Computed values

Calculations on B at the Σ5 (210)[001] symmetric tilt grain boundary in fcc Rh (solute in interstitial positions, 1.24 per nm² of boundary area) with r²SCAN yield a minimum B-Rh internuclear distance of 2.05 angstrom, a QTAIM (Bader) atomic charge of the B solute of 0.25 e and an expansion normal to the boundary relative to the clean boundary of 0.07 angstrom. With r²SCAN, we obtain for interstitial B diffusion in orthorhombic RhSi [Pnma, No. 62] (B at the maximum of the energy profile for [100] diffusion, with 2 Rh and 2 Si as neighbors) a shortest boron-rhodium distance of 1.94 angstrom, a shortest boron-silicon distance of 1.97 angstrom, a distance from B to the nearest ideal Si lattice site of 1.58 angstrom and a B jump distance of 2.37 angstrom.